Relaxed structures from a DFT study of interstitial Cu at the Sb core of the 30° Shockley partial in AlSb (F-43m)

They can include metastable forms and reference structures, such as a clean host or a free molecule. Learned potentials proposed many of the starting structures, and made any amorphous part.

The defect in the dipole's cell (Al288CuSb288, charge +3), relaxed in r2SCAN:
577
Lattice="23.3494 -21.4254 1.0394 22.1577 21.4254 -0.9375 0 0 17.4789" pbc="T T T"
Sb 13.609 10.254 -0.402
Al 16.152 11.133 -0.266
Al 31.294 11.133 -0.331
Sb 18.73 6.689 -0.212
Sb 26.309 6.669 -0.178
Al 21.26 7.566 -0.178
Al 28.826 7.552 -0.236
Sb 21.227 10.242 -0.196
Sb 28.789 10.224 -0.244
Al 23.753 11.123 -0.191
Sb 16.18 13.815 -0.238
Sb 23.752 13.8 -0.155
Al 18.718 14.698 -0.165
Al 26.27 14.686 -0.188
Sb 23.873 3.107 -0.087
Al 18.804 4.017 -0.135
Al 26.389 3.997 -0.113
Sb 18.789 17.378 -0.069
Sb 26.294 17.363 -0.105
Al 24.004 0.435 0.044
Al 21.325 18.283 -0.047
Sb 14.118 -0.486 0.136
Al 16.574 0.46 0.051
Al 14.142 -3.17 0.298
Al 29.272 -3.119 0.256
Sb 31.909 -7.555 0.419
Sb 34.461 -3.913 0.417
Al 11.684 -6.876 0.497
Al 34.442 -6.616 0.524
Sb 11.715 -4.244 0.502
Sb 9.135 -7.637 0.637
Al 6.637 -3.153 0.763
Al 37.019 -3.073 0.907
Sb 6.688 -0.459 0.926
Al 4.242 0.49 1.039
Sb 44.898 -0.46 1.165
Al 42.397 0.45 1.236
Sb 4.598 3.147 1.308
Sb 37.196 -0.414 1.381
Al 7.16 4.026 1.368
Sb 7.231 6.701 1.485
Al 37.579 4.077 1.615
Sb 37.623 6.737 1.664
Al 9.777 7.569 1.682
Sb 12.439 3.082 1.81
Sb 35.076 3.247 1.816
Al 32.588 7.614 1.808
Sb 32.569 10.274 1.831
Al 12.342 11.174 1.759
Sb 14.911 6.689 1.864
Sb 30.095 6.675 1.942
Sb 17.428 10.251 1.932
Al 27.529 11.111 1.948
Sb 10.434 -0.672 1.986
Al 14.966 4.016 1.951
Al 30.164 4 2.01
Sb 22.524 6.674 2.016
Al 17.449 7.574 1.958
Al 25.047 7.556 2.006
Sb 25.01 10.231 1.991
Al 19.961 11.131 1.986
Sb 19.975 13.811 2.024
Sb 27.518 13.784 1.979
Al 22.503 14.698 2.039
Sb 32.742 -0.46 2.121
Sb 20.076 3.116 2.071
Sb 27.656 3.106 2.075
Al 22.601 4.001 2.085
Sb 22.558 17.377 2.134
Al 25.08 18.282 2.106
Sb 25.304 -0.457 2.224
Al 20.239 0.448 2.249
Al 27.817 0.434 2.186
Al 12.81 0.456 2.241
Al 22.914 -17.383 2.347
Sb 17.729 -0.45 2.295
Sb 20.397 -18.296 2.392
Sb 22.99 -14.71 2.44
Al 25.516 -13.815 2.445
Al 22.994 -6.686 2.449
Sb 22.931 -4.011 2.377
Al 17.883 -3.124 2.405
Al 25.454 -3.129 2.383
Al 17.974 -13.804 2.507
Sb 17.98 -11.134 2.536
Sb 25.545 -11.14 2.48
Al 28.076 -10.253 2.525
Al 20.496 -10.246 2.484
Sb 20.473 -7.573 2.467
Sb 28.071 -7.577 2.499
Sb 15.381 -4.03 2.497
Sb 30.564 -4.012 2.482
Al 33.089 -3.082 2.535
Al 15.423 -6.709 2.551
Al 30.604 -6.687 2.58
Al 10.392 -3.287 2.601
Al 35.053 0.71 2.633
Sb 33.161 -11.166 2.683
Al 12.937 -10.299 2.675
Sb 12.926 -7.636 2.704
Sb 35.713 -7.555 2.74
Al 7.871 -6.764 2.834
Sb 7.883 -4.098 2.894
Al 38.261 -6.703 2.976
Al 8.162 0.452 2.985
Sb 38.323 -4.022 3.071
Al 40.882 -3.146 3.161
Sb 3.079 -0.46 3.233
Al 0.586 0.462 3.299
Sb 41.151 -0.476 3.402
Al 38.65 0.397 3.52
Sb 8.491 3.083 3.529
Sb 38.804 3.096 3.755
Al 11.042 3.957 3.884
Sb 11.066 6.646 3.896
Al 36.368 7.607 3.866
Al 33.873 4.174 4.008
Sb 33.831 6.812 4.002
Al 13.61 7.559 4.021
Sb 13.61 10.252 3.97
Al 31.308 11.132 4.036
Al 28.833 7.565 4.13
Sb 28.796 10.237 4.123
Al 16.15 11.138 4.105
Sb 16.171 13.823 4.136
Sb 16.256 3.109 4.174
Sb 31.43 3.1 4.183
Al 18.797 4.005 4.238
Sb 18.722 6.679 4.158
Sb 26.318 6.672 4.188
Al 21.255 7.563 4.194
Sb 21.228 10.24 4.173
Al 23.755 11.126 4.178
Sb 23.764 13.806 4.213
Al 18.71 14.699 4.21
Al 26.286 14.695 4.18
Al 31.524 0.405 4.333
Sb 23.877 3.11 4.278
Al 26.39 3.998 4.253
Sb 18.771 17.379 4.314
Sb 26.339 17.378 4.261
Al 21.306 18.282 4.329
Sb 21.536 -0.452 4.42
Sb 29.022 -0.463 4.415
Al 24.043 0.439 4.4
Sb 24.158 -18.286 4.53
Al 26.69 -17.375 4.535
Al 16.409 0.446 4.45
Al 19.144 -17.396 4.591
Sb 26.774 -14.702 4.634
Al 21.732 -13.817 4.632
Sb 24.26 -7.575 4.643
Sb 19.153 -4.018 4.586
Sb 26.731 -4.021 4.59
Al 21.665 -3.124 4.554
Al 29.258 -3.125 4.633
Sb 13.868 -0.466 4.551
Sb 19.215 -14.718 4.677
Al 29.309 -13.81 4.695
Sb 21.752 -11.141 4.667
Sb 29.355 -11.132 4.724
Al 16.721 -10.256 4.731
Al 24.276 -10.251 4.662
Sb 16.7 -7.585 4.72
Al 19.212 -6.692 4.654
Al 26.789 -6.695 4.672
Al 14.112 -3.141 4.673
Sb 14.216 -11.163 4.831
Al 31.895 -10.243 4.843
Sb 31.914 -7.552 4.789
Sb 34.481 -3.91 4.781
Al 11.629 -6.719 4.87
Al 34.449 -6.614 4.889
Sb 11.608 -4.017 4.856
Sb 9.128 -7.623 5.005
Al 6.706 -3.16 5.119
Sb 6.979 -0.475 5.229
Al 35.11 0.71 5.249
Al 37.061 -3.105 5.258
Al 4.446 0.457 5.37
Sb 44.821 -0.46 5.56
Al 42.321 0.452 5.643
Sb 37.43 -0.481 5.729
Sb 4.626 3.13 5.664
Al 7.169 4.024 5.672
Sb 7.236 6.697 5.839
Al 37.604 4.079 5.952
Sb 37.632 6.739 6.033
Al 9.778 7.569 6.038
Sb 35.116 3.226 6.142
Al 12.342 11.177 6.127
Sb 12.41 3.104 6.158
Sb 14.891 6.661 6.242
Al 32.581 7.624 6.212
Sb 32.566 10.282 6.215
Al 30.153 4.006 6.347
Sb 30.089 6.681 6.31
Al 17.439 7.558 6.329
Sb 17.422 10.238 6.299
Al 27.53 11.106 6.319
Sb 20.085 3.116 6.438
Sb 27.647 3.106 6.444
Al 15.023 3.983 6.36
Sb 22.528 6.675 6.383
Al 25.05 7.556 6.372
Sb 25.01 10.23 6.359
Al 19.959 11.123 6.354
Sb 19.979 13.803 6.389
Sb 27.512 13.779 6.356
Al 22.507 14.696 6.404
Sb 32.959 -0.4 6.479
Al 22.608 4.001 6.453
Sb 22.569 17.376 6.492
Al 25.092 18.287 6.462
Sb 17.76 -0.457 6.597
Sb 25.272 -0.461 6.614
Al 20.263 0.447 6.58
Al 27.774 0.433 6.586
Al 22.907 -17.383 6.724
Sb 20.384 -18.295 6.768
Sb 22.986 -14.708 6.812
Al 25.511 -13.807 6.818
Sb 20.47 -7.572 6.843
Al 22.991 -6.688 6.823
Sb 15.383 -4.04 6.841
Sb 22.927 -4.014 6.753
Sb 30.589 -3.99 6.846
Al 17.885 -3.13 6.76
Al 25.449 -3.131 6.757
Al 12.692 0.408 6.806
Al 17.979 -13.801 6.874
Sb 17.981 -11.131 6.91
Sb 25.547 -11.132 6.851
Al 20.497 -10.246 6.857
Al 28.08 -10.248 6.901
Sb 28.082 -7.57 6.87
Al 15.428 -6.717 6.905
Al 30.616 -6.672 6.949
Al 33.121 -3.049 6.892
Al 12.936 -10.298 7.013
Sb 12.925 -7.635 7.006
Sb 33.162 -11.167 7.053
Sb 35.709 -7.553 7.112
Al 7.866 -6.779 7.215
Al 10.389 -3.395 7.157
Sb 7.854 -4.109 7.301
Al 38.255 -6.7 7.358
Cu 10.543 1.719 7.388
Sb 38.304 -4.017 7.469
Al 40.86 -3.136 7.543
Sb 3.13 -0.452 7.527
Al 7.987 0.468 7.549
Al 0.629 0.463 7.614
Sb 41.056 -0.458 7.824
Sb 10.339 -0.774 7.921
Sb 8.415 3.154 7.922
Al 38.546 0.47 7.977
Sb 38.784 3.144 8.139
Al 36.364 7.612 8.232
Sb 11.055 6.682 8.279
Sb 13.611 10.258 8.338
Al 11.123 4.017 8.355
Al 33.87 4.053 8.354
Sb 33.855 6.723 8.36
Al 13.616 7.568 8.403
Al 31.294 11.133 8.409
Sb 31.394 3.13 8.541
Sb 18.73 6.688 8.528
Al 28.826 7.552 8.503
Sb 21.228 10.243 8.544
Sb 28.789 10.225 8.495
Al 16.155 11.133 8.475
Al 23.754 11.125 8.548
Sb 16.181 13.816 8.501
Al 31.607 0.467 8.621
Sb 16.295 3.105 8.575
Al 18.82 4.018 8.607
Al 26.389 3.997 8.625
Sb 26.31 6.669 8.561
Al 21.261 7.567 8.562
Sb 23.754 13.803 8.585
Al 18.719 14.698 8.574
Al 26.273 14.689 8.553
Sb 26.303 17.369 8.635
Sb 29.098 -0.452 8.749
Sb 23.873 3.107 8.651
Sb 18.791 17.378 8.669
Al 21.327 18.283 8.692
Sb 21.49 -0.451 8.801
Al 16.578 0.445 8.793
Al 24.004 0.435 8.783
Sb 24.177 -18.286 8.892
Al 26.712 -17.376 8.897
Al 21.651 -3.123 8.925
Sb 14.112 -0.49 8.89
Al 19.141 -17.39 8.968
Sb 19.214 -14.714 9.05
Sb 26.78 -14.705 8.997
Al 21.731 -13.816 9.005
Sb 21.756 -11.14 9.037
Al 24.279 -10.248 9.034
Sb 24.266 -7.573 9.013
Al 19.198 -6.689 9.025
Al 26.795 -6.689 9.039
Sb 19.135 -4.013 8.959
Sb 26.742 -4.013 8.957
Al 14.148 -3.177 9.04
Al 29.272 -3.119 8.996
Al 29.319 -13.831 9.066
Sb 29.359 -11.148 9.094
Al 16.709 -10.256 9.102
Sb 16.683 -7.582 9.094
Sb 14.194 -11.143 9.2
Al 31.895 -10.251 9.216
Sb 31.909 -7.559 9.161
Al 11.683 -6.88 9.241
Sb 34.461 -3.914 9.156
Al 34.441 -6.617 9.263
Sb 11.715 -4.242 9.261
Sb 9.133 -7.635 9.379
Al 6.648 -3.146 9.51
Al 37.018 -3.073 9.646
Sb 6.702 -0.446 9.684
Al 4.245 0.49 9.785
Sb 44.9 -0.46 9.901
Al 42.399 0.449 9.974
Sb 4.614 3.146 10.048
Sb 37.194 -0.415 10.119
Al 7.179 4.013 10.19
Sb 7.238 6.69 10.226
Al 37.578 4.078 10.354
Sb 37.623 6.737 10.402
Al 9.781 7.562 10.454
Al 32.587 7.615 10.548
Al 12.342 11.174 10.502
Sb 12.456 3.083 10.582
Sb 35.075 3.247 10.555
Sb 14.913 6.69 10.611
Sb 32.568 10.275 10.571
Al 14.988 4.017 10.712
Al 30.163 4.001 10.75
Sb 30.095 6.676 10.681
Al 17.452 7.575 10.701
Al 25.047 7.557 10.746
Sb 25.01 10.231 10.73
Sb 17.429 10.252 10.673
Al 19.962 11.132 10.726
Al 27.529 11.11 10.688
Sb 27.516 13.783 10.721
Sb 10.437 -0.685 10.828
Sb 20.082 3.116 10.816
Sb 27.655 3.106 10.814
Al 22.605 4.001 10.825
Sb 22.525 6.675 10.756
Sb 19.976 13.811 10.763
Al 22.504 14.698 10.779
Al 25.082 18.282 10.847
Sb 32.742 -0.46 10.861
Al 27.816 0.434 10.924
Sb 22.559 17.377 10.872
Sb 17.732 -0.453 11.039
Sb 25.303 -0.457 10.962
Al 20.241 0.447 10.986
Al 12.824 0.452 11.01
Sb 20.4 -18.296 11.131
Al 22.919 -17.384 11.088
Sb 22.93 -4.011 11.116
Al 17.882 -3.127 11.146
Al 25.454 -3.128 11.122
Sb 22.991 -14.71 11.18
Al 17.973 -13.804 11.246
Al 25.517 -13.815 11.188
Sb 25.546 -11.14 11.22
Al 20.495 -10.246 11.224
Sb 20.472 -7.572 11.206
Sb 28.072 -7.58 11.239
Al 22.993 -6.686 11.189
Sb 15.379 -4.033 11.241
Sb 30.564 -4.013 11.221
Sb 17.979 -11.134 11.275
Al 28.078 -10.257 11.268
Al 15.422 -6.711 11.29
Al 30.604 -6.688 11.321
Al 33.089 -3.083 11.274
Sb 33.163 -11.171 11.428
Al 12.936 -10.296 11.415
Al 10.395 -3.313 11.385
Al 35.052 0.71 11.372
Sb 12.923 -7.632 11.451
Sb 35.713 -7.556 11.479
Al 7.869 -6.766 11.579
Sb 7.878 -4.099 11.645
Al 38.261 -6.704 11.715
Sb 38.322 -4.022 11.809
Al 8.15 0.455 11.773
Al 40.882 -3.146 11.899
Sb 3.076 -0.46 11.974
Al 0.584 0.462 12.036
Sb 41.151 -0.476 12.139
Al 38.65 0.397 12.258
Sb 8.515 3.075 12.323
Sb 38.803 3.097 12.493
Al 36.368 7.607 12.605
Al 11.085 3.926 12.696
Al 33.872 4.174 12.748
Sb 11.075 6.625 12.656
Sb 33.831 6.812 12.741
Sb 13.61 10.254 12.711
Al 13.611 7.562 12.773
Al 16.15 11.139 12.846
Al 31.308 11.133 12.776
Sb 16.264 3.115 12.932
Sb 31.429 3.1 12.922
Sb 18.724 6.681 12.9
Sb 26.318 6.672 12.928
Al 21.256 7.564 12.933
Al 28.833 7.565 12.869
Sb 21.228 10.241 12.913
Sb 28.796 10.237 12.863
Al 23.754 11.125 12.918
Sb 16.17 13.824 12.876
Al 18.709 14.699 12.949
Al 26.284 14.693 12.922
Sb 23.878 3.11 13.019
Al 18.8 4.007 12.981
Al 26.391 3.998 12.993
Sb 23.763 13.805 12.953
Sb 26.335 17.375 13.003
Al 24.043 0.439 13.139
Al 31.524 0.404 13.072
Sb 18.77 17.379 13.052
Al 21.305 18.282 13.067
Sb 21.537 -0.451 13.159
Sb 29.021 -0.462 13.154
Al 16.415 0.45 13.192
Sb 24.166 -18.286 13.268
Al 19.143 -17.396 13.328
Al 26.701 -17.376 13.283
Sb 19.152 -4.018 13.327
Sb 26.731 -4.02 13.329
Al 21.664 -3.124 13.293
Sb 13.885 -0.469 13.311
Sb 19.215 -14.718 13.416
Sb 26.778 -14.703 13.375
Al 21.731 -13.817 13.371
Al 29.317 -13.82 13.445
Sb 21.751 -11.14 13.406
Al 24.275 -10.25 13.402
Sb 24.259 -7.575 13.382
Al 19.212 -6.692 13.393
Al 26.789 -6.695 13.41
Al 14.102 -3.143 13.415
Al 29.258 -3.124 13.372
Sb 29.359 -11.139 13.463
Al 16.721 -10.256 13.47
Sb 16.699 -7.585 13.46
Sb 31.914 -7.554 13.529
Sb 34.481 -3.91 13.52
Sb 14.216 -11.163 13.569
Al 31.897 -10.246 13.589
Al 11.628 -6.712 13.62
Al 34.449 -6.615 13.63
Sb 11.6 -4.015 13.644
Sb 9.129 -7.623 13.748
Al 6.701 -3.163 13.876
Al 37.061 -3.105 13.997
Sb 6.955 -0.479 13.995
Al 35.11 0.71 13.988
Al 4.432 0.461 14.116
Sb 44.817 -0.46 14.297
Al 42.318 0.452 14.381
Sb 4.633 3.132 14.411
Sb 37.43 -0.481 14.468
Al 7.186 4.014 14.486
Sb 7.246 6.693 14.586
Al 37.604 4.079 14.69
Sb 37.631 6.738 14.771
Al 9.79 7.559 14.801
Sb 35.116 3.226 14.881
Al 12.341 11.177 14.869
Sb 12.404 3.05 14.959
Sb 14.899 6.669 14.983
Sb 30.089 6.68 15.05
Al 32.581 7.624 14.951
Sb 17.424 10.242 15.039
Sb 32.566 10.281 14.954
Al 14.949 3.988 15.079
Al 30.153 4.006 15.087
Sb 22.528 6.675 15.123
Al 17.439 7.563 15.069
Al 25.05 7.555 15.112
Sb 25.01 10.229 15.099
Al 19.959 11.125 15.094
Al 27.529 11.106 15.059
Sb 19.978 13.805 15.128
Sb 27.513 13.778 15.096
Al 22.505 14.697 15.144
Sb 32.959 -0.4 15.219
Sb 20.085 3.118 15.18
Sb 27.647 3.106 15.184
Al 22.608 4.002 15.194
Sb 22.564 17.376 15.231
Al 25.085 18.286 15.202
Sb 17.764 -0.455 15.339
Al 20.265 0.449 15.32
Al 27.773 0.433 15.326
Sb 25.271 -0.461 15.354
Sb 20.384 -18.295 15.505
Al 22.906 -17.382 15.46
Sb 22.926 -4.013 15.493
Al 17.884 -3.127 15.5
Al 25.448 -3.131 15.496
Al 12.663 0.431 15.548
Sb 22.986 -14.708 15.55
Al 17.979 -13.801 15.613
Al 25.511 -13.807 15.558
Sb 17.98 -11.131 15.65
Sb 25.547 -11.132 15.589
Al 20.496 -10.245 15.596
Al 28.08 -10.248 15.637
Sb 20.47 -7.572 15.583
Sb 28.082 -7.569 15.607
Al 15.428 -6.714 15.645
Al 22.991 -6.687 15.563
Sb 15.383 -4.038 15.581
Sb 30.589 -3.989 15.585
Al 33.121 -3.049 15.631
Sb 12.928 -7.64 15.747
Al 30.616 -6.67 15.688
Sb 33.165 -11.174 15.794
Al 12.937 -10.301 15.753
Sb 35.709 -7.553 15.852
Al 10.37 -3.285 15.934
Al 7.866 -6.773 15.956
Sb 7.861 -4.112 16.048
Al 38.254 -6.699 16.097
Sb 38.304 -4.016 16.208
Al 40.86 -3.135 16.283
Sb 3.116 -0.453 16.267
Al 7.999 0.487 16.297
Al 0.619 0.464 16.354
Sb 10.366 -0.665 16.541
Sb 41.056 -0.457 16.563
Al 38.546 0.47 16.717
Sb 8.459 3.116 16.684
Sb 38.784 3.144 16.878
Sb 11.062 6.634 17.021
Al 36.365 7.61 16.972
Al 11.048 3.939 17.053
Al 33.871 4.052 17.093
Sb 33.855 6.723 17.1
Al 13.602 7.563 17.136
Sb 16.279 3.116 17.29
Sb 31.394 3.129 17.281
Al 31.607 0.467 17.361
Sb 29.098 -0.452 17.489
Sb 21.49 -0.45 17.542
Sb 24.169 -18.286 17.629
Al 26.703 -17.379 17.635
Al 19.141 -17.39 17.706
Sb 26.78 -14.705 17.735
Al 21.731 -13.816 17.743
Sb 19.136 -4.012 17.698
Sb 26.742 -4.013 17.696
Al 21.651 -3.122 17.664
Sb 19.214 -14.714 17.789
Al 29.32 -13.824 17.803
Sb 21.755 -11.14 17.776
Sb 29.357 -11.142 17.831
Al 16.71 -10.255 17.842
Al 24.279 -10.248 17.772
Sb 16.683 -7.581 17.833
Sb 24.266 -7.572 17.751
Al 19.199 -6.688 17.765
Al 26.795 -6.688 17.777
Sb 14.195 -11.146 17.939
Al 31.894 -10.247 17.951
